crystal & system & method & remark & intrinsic-atomic-orbital (IAO) charge of F (ground state) [e] \\
\hline
nitrided Ge(001)/GeO₂ stack & added F atom (bonded to 1 Ge at 1.75 Å; 0.3 Å into the Ge from the interface) at a Ge dangling bond (backed by three Ge) with added F (charge 0; 0.7 Å into the Ge from the interface) in a stack & HSE06 & one small model of the interface & -0.52 \\